{"compound": "Sc-P co-doped m-HfO2 (P21/c), 6.25 cat% Sc and 6.25 cat% P", "system": "fully relaxed, single Hf28Sc2P2O64 SQS", "method": "r2SCAN+rVV10", "β [deg]": 100.2, "volume/cation [Å^3]": 34.55}
{"compound": "Sc-V co-doped m-Hf0.5Zr0.5O2 (P21/c), 9.38 cat% Sc and 9.38 cat% V", "system": "fully relaxed, single Hf13Zr13Sc3V3O64 SQS", "method": "r2SCAN+rVV10", "β [deg]": 98.6, "volume/cation [Å^3]": 34.31}
{"compound": "La-P co-doped m-Hf0.5Zr0.5O2 (P21/c), 3.12 cat% La and 3.12 cat% P", "system": "fully relaxed, single Hf15Zr15LaPO64 SQS", "method": "r2SCAN+rVV10", "β [deg]": 98.4, "volume/cation [Å^3]": 35.18}